DFT results

LuGaTe2 (Fd-3m) by r²SCAN → volume 30.2 A^3/atom
tetragonal silver lanthanum double molybdate (LaAgMo<sub>2</sub>O<sub>8</sub>) (I-4) by B3LYP → volume 14.7 A^3/atom
LiAsTe2 (Cc) by r²SCAN → volume 27.9 A^3/atom
MgAsS3 (C2/m) by r²SCAN → volume 22.8 A^3/atom
triclinic NbGaOCl<sub>5</sub> (P-1) by r²SCAN+D4 → volume 27.4 A^3/atom
orthorhombic TiMgSr<sub>3</sub>N<sub>4</sub> (Pnna) by r²SCAN → volume 16.9 A^3/atom
tetragonal Ga<sub>2</sub>BeSe<sub>4</sub> (I-4) by r²SCAN → volume 22.4 A^3/atom
tetragonal Pt<sub>5</sub>TiSi (P4/mmm) by GGA-PBEsol → volume 15.0 A^3/atom
trigonal Ge<sub>2</sub>TeI<sub>2</sub> (P-3m1) by r²SCAN+D4 → volume 32.3 A^3/atom
monoclinic Cr<sub>3</sub>Tl<sub>2</sub>RbO<sub>12</sub> (C2/m) by r²SCAN+rVV10 → volume 16.2 A^3/atom
hexagonal BiMnNa (P6<sub>3</sub>mc) by r²SCAN+rVV10 → volume 25.1 A^3/atom
Ho2ThMgAs4 (P4/mmm) by GGA-PBEsol → volume 24.1 A^3/atom
BaAgCoF6 (P1) by r²SCAN+U → volume 13.8 A^3/atom
triclinic AlNb<sub>2</sub>O<sub>14</sub>P<sub>3</sub> (P1) by r²SCAN → volume 16.1 A^3/atom
SrHgS2 (C2/m) by GGA-PBEsol → volume 29.3 A^3/atom
trigonal NiScPH (P3m1) by r²SCAN → volume 11.3 A^3/atom